α-cristobalite SiO2(101) with 4.9 NH2 per nm², etch step (*O)3SiF + HF(g) → (*O)2SiF2 + *OH (HF breaking the Si-O back bond), 1.63 nm² cell by RPBE//r2SCAN+rVV10 (remark: not checked against measurements; the surface is metastable, as it has a lower form) => energy change on adsorption of the intact reactant (negative if bound) -0.43 eV, E(product) − E(separated reactants) 0.51 eV, E(product) − E(separated reactants) at the best site found -0.11 eV
(0001) surface of fluorinated α-Al2O3, 15.3 F atoms/nm², ligand transfer F* + Ga(NMe2)3 → NMe2* + GaF(NMe2)2, which hands NMe2 to a top Al atom (originally bonded to 3 O and 3 F), surface area of 1.37 nm² per cell by r2SCAN+rVV10 (remark: not checked against measurements) => energy of adsorption before the reaction step (negative if bound) -0.65 eV, energy of the separated products relative to the separated reactants, in the most stable surface configuration found 1.27 eV
β-Si3N4(0001) surface with 6.0 NH2/nm² and 6.0 NH/nm², reaction N-Zr(NMe2)3* + N2H4 → N-Zr(NMe2)2(NHNH2)* + HNMe2 (co-reactant's ligand exchange; following N-H* + Zr(NMe2)4 → N-Zr(NMe2)3* + HNMe2; the grafted Zr is bonded to one NH and one NH2 of the surface), in-plane supercell area of 1.50 nm² by r2SCAN+rVV10 (remark: not checked against measurements; includes a rearrangement of the surface) => energy change on reactant adsorption (adsorbed minus separated) -0.91 eV
Br/Si(111) at a coverage of one Br on every top-layer Si atom, etch step (*Si)3SiBr + MeOH(g) → (*Si)3Si(OCH3) + HBr(g) (MeOH replacing Br), simulation cell of 1.15 nm² by HSE06-D3(BJ)//r2SCAN+rVV10 with a ωB97M-V cluster correction (remark: not checked against measurements) => energy change on adsorption of the intact reactant (negative if bound) -0.22 eV, ΣE(isolated products) − ΣE(isolated reactants) 0.15 eV, energy change on forming the adsorbed products from the separated reactants -0.08 eV, energy required to desorb the volatile reaction product 0.23 eV
bare GaP(110), etch step COF2(g) → COF (on 1 P) + F (on 1 Ga) (COF2 breaking its C-F bond), 1.25 nm² cell by rev-vdW-DF2//r2SCAN+rVV10 (remark: not checked against measurements; the adsorbed state is a chemically bound adduct; the path starts from an adduct) => energy of adsorption before the reaction step (negative if bound) -0.67 eV
clean (10-10)-oriented GaN surface, reaction NH2N(CH3)2(g) → NH2* + N(CH3)2* (dissociative adsorption; NH2 goes to the N atom and N(CH3)2 to the Ga atom) at two top atoms that face each other across a trough (bare Ga and bare N), A = 1.32 nm² per surface cell by r2SCAN+rVV10 (remark: not checked against measurements) => energy of adsorption before reaction, with negative values for bound states -2.32 eV, energy of the product relative to the separated reactants -1.59 eV
H/Ge(111) at a coverage of one H on every top-layer Ge atom, etch step (*Ge)SiH3 + HCl(g) → *GeH + SiH3Cl(g) (HCl breaking the last Si-Ge back bond), simulation cell of 1.25 nm² by HSE06-D3(BJ)//r2SCAN+rVV10 (remark: not checked against measurements) => energy change on adsorption of the intact reactant (negative if bound) -0.20 eV, ΣE(isolated products) − ΣE(isolated reactants) -0.30 eV, energy change on forming the adsorbed products from the separated reactants -0.60 eV, energy required to desorb the volatile reaction product 0.30 eV
amorphous HfF4, ligand transfer F* + HI → I* + HF, which hands I to a top Hf atom (originally bonded to 6 F), surface area of 1.39 nm² per cell by RPBE//r2SCAN+rVV10 (remark: not checked against measurements; one site of one small amorphous model) => energy of adsorption before the reaction step (negative if bound) 0.22 eV, energy change of reaction, separated reactants to products after desorption 0.58 eV, energy of the adsorbed product state with respect to the separated reactants 0.82 eV, reaction energy of the product desorption step -0.24 eV
fully OH- and H-capped AlN(10-10), with one OH atop each uppermost Al and one H atop each uppermost N, etch step *NH + HF(g) → F (on 1 Al) + *NH-H (HF splitting its H-F bond), surface area of 0.93 nm² per cell by HSE06-D3(BJ)//r2SCAN+rVV10 (remark: not checked against measurements; the surface is metastable, as it has a lower form) => energy of adsorption before the reaction step (negative if bound) -0.72 eV, E(product) − E(separated reactants) 0.94 eV
bare Pd(111) facet, reaction H2O → OH* + H* (dissociative adsorption), A = 1.05 nm² per surface cell by rev-vdW-DF2//r2SCAN+rVV10 (remark: not checked against measurements; its electronic state is in doubt) => energy of adsorption before reaction, with negative values for bound states -0.39 eV, energy of the product relative to the separated reactants 0.02 eV, E(product, best site found) − E(separated reactants) -0.04 eV
clean β2(2×4) reconstruction of InAs(001), reaction H2S(g) → SH* + H* (dissociative adsorption) at the two atoms of one dimer (bare As and bare As), first-layer dimer, supercell area 2.96 nm² by RPBE//r2SCAN+rVV10 (remark: not checked against measurements) => energy of adsorption before reaction, with negative values for bound states -0.15 eV, energy of the product relative to the separated reactants 0.58 eV
unpassivated monoclinic WO3(001) surface, reaction N2H4 → NHNH2* + H* (dissociative adsorption), A = 1.08 nm² per surface cell by r2SCAN+rVV10 (remark: not checked against measurements) => energy of adsorption before reaction, with negative values for bound states -1.70 eV
α-AlF3 (11-20) surface, ligand transfer F* + SiHCl(CH3)2 → Cl* + SiHF(CH3)2, which hands Cl to a top Al atom (originally bonded to 5 F), surface area of 1.39 nm² per cell by HSE06-D3(BJ)//r2SCAN+rVV10 (remark: not checked against measurements) => energy of adsorption before the reaction step (negative if bound) -1.02 eV, energy of the adsorbed product state with respect to the separated reactants -0.67 eV
dimerized Si0.5Ge0.5(100)-(2×1) with all dimer atoms singly capped by hydrogen, etch step (*Ge)2(*SiH)Ge• + CF4(g) → (*Ge)2(*SiH)GeF + CF3(g) (the dangling bond taking F from CF4), simulation cell of 1.22 nm² by RPBE//r2SCAN+rVV10 (remark: not checked against measurements; one random arrangement of the alloy) => energy change on adsorption of the intact reactant (negative if bound) 0.18 eV, ΣE(isolated products) − ΣE(isolated reactants) 0.61 eV, energy change on forming the adsorbed products from the separated reactants 0.80 eV, energy required to desorb the volatile reaction product -0.19 eV
hydroxylated monoclinic HfO2(001), with 7.6 bridging OH per nm², reaction O-H* + SiH3(NiPr2) → O-SiH3* + HNiPr2 (first ligand exchange), 1.06 nm² cell by RPBE//r2SCAN+rVV10 (remark: not checked against measurements) => energy change on reactant adsorption (adsorbed minus separated) 0.82 eV, ΔE_rxn (separated reactants → separated products, best site found) -0.66 eV
hydroxylated monoclinic ZrO2(-111) with 2.3 singly coordinated (terminal) OH, 2.3 bridging OH and 2.3 H2O per nm², reaction O-H* + SiH2(NEt2)2 → O-SiH2(NEt2)* + HNEt2 (first ligand exchange), A = 1.33 nm² per surface cell by ωB97M-V//r2SCAN+rVV10 (remark: not checked against measurements) => energy of adsorption before reaction, with negative values for bound states -1.14 eV, energy change on going from the separated reactants to the separated products -1.01 eV, reaction energy ΔE, separated reactants → separated products, at the most favorable site found -1.42 eV, pre-desorption reaction energy, from separated reactants to adsorbed products -1.48 eV, E_des (product) 0.48 eV
amorphous InGaZnO4 with 6.9 OH per nm², reaction OH* + H2O2 → OOH* + H2O (surface group's replacement), 1.16 nm² cell by HSE06-D3(BJ)//r2SCAN+rVV10 (remark: not checked against measurements; one patch of a glass that a learned potential made) => energy change on reactant adsorption (adsorbed minus separated) -1.10 eV, final-state energy with the by-product desorbed, referenced to the isolated reactants 0.03 eV, ΔE_rxn (separated reactants → separated products, best site found) -0.10 eV, pre-desorption reaction energy E_rxn (vs. separated reactants) -0.70 eV, energy cost of releasing the product molecule from the surface into the gas phase 0.74 eV
fluorinated (111) surface of cubic bixbyite In2O3, 3.4 F atoms/nm², ligand transfer F* + SiCl3(CH3) → Cl* + SiFCl2(CH3), which hands Cl to a top In atom (originally bonded to 3 O and 3 F), surface area of 1.78 nm² per cell by ωB97M-V//r2SCAN+rVV10 (remark: not checked against measurements; the reagent may bind far more strongly at the surface's O) => energy of adsorption before the reaction step (negative if bound) -0.53 eV
4H-SiC(0001) with one OH on each top Si atom, reaction O-H* + Ti(NMe2)4 → O-Ti(NMe2)3* + HNMe2 (first ligand exchange), A = 0.98 nm² per surface cell by ωB97M-V//r2SCAN+rVV10 (remark: not checked against measurements; on the hexagonally stacked one of this polytype's two terraces) => energy of adsorption before reaction, with negative values for bound states -0.82 eV, energy change on going from the separated reactants to the separated products -1.13 eV, pre-desorption reaction energy, from separated reactants to adsorbed products -0.84 eV
ScF3(100) at its fivefold site, ligand transfer F* + Si(CH3)3(NMe2) → NMe2* + SiF(CH3)3, which hands NMe2 to a top Sc atom (originally bonded to 5 F), surface area of 1.62 nm² per cell by RPBE//r2SCAN+rVV10 (remark: not checked against measurements) => energy of adsorption before the reaction step (negative if bound) 0.11 eV, energy of the adsorbed product state with respect to the separated reactants 0.76 eV, energy of the separated products relative to the separated reactants, in the most stable surface configuration found 0.54 eV
uncovered In0.5Ga0.5As (110) crystal face, etch step CHF3(g) → CHF2 (on 1 As) + F (on 1 Ga) (CHF3 breaking its C-F bond), simulation cell of 1.46 nm² by rev-vdW-DF2//r2SCAN+rVV10 (remark: not checked against measurements; the alloy is an ordered stand-in) => energy change on adsorption of the intact reactant (negative if bound) -0.23 eV, E(product) − E(separated reactants) -0.65 eV
(110) facet of MgF2, ligand transfer F* + Si(CH3)3(NMe2) → NMe2* + SiF(CH3)3, which hands NMe2 to a top Mg atom (originally bonded to 5 F), surface area of 1.58 nm² per cell by rev-vdW-DF2//r2SCAN+rVV10 (remark: not checked against measurements) => energy of adsorption before the reaction step (negative if bound) -1.09 eV, energy change of reaction, separated reactants to products after desorption 1.40 eV, energy of the adsorbed product state with respect to the separated reactants 0.63 eV, reaction energy of the product desorption step 0.78 eV
diamond(100)-(2×1), with one H on each dimer atom, etch step (*C)2(*CH)CH + HCl(g) → (*C)2CHCl + *CH2 (HCl breaking the C-C dimer bond), 1.01 nm² cell by RPBE//r2SCAN+rVV10 (remark: not checked against measurements) => energy change on adsorption of the intact reactant (negative if bound) 0.07 eV, E(product) − E(separated reactants) 2.22 eV
fluorinated β-Ga2O3(010), with 11.6 F per nm², ligand transfer F* + TiBr4 → Br* + TiFBr3, which hands Br to a top Ga atom (originally bonded to 3 F and 2 O), 1.37 nm² cell by r2SCAN+rVV10 (remark: not checked against measurements; the surface is metastable, as it has a lower form) => energy of adsorption before the reaction step (negative if bound) -1.57 eV, energy change of reaction, separated reactants to products after desorption -0.77 eV, energy of the adsorbed product state with respect to the separated reactants -1.40 eV, reaction energy of the product desorption step 0.63 eV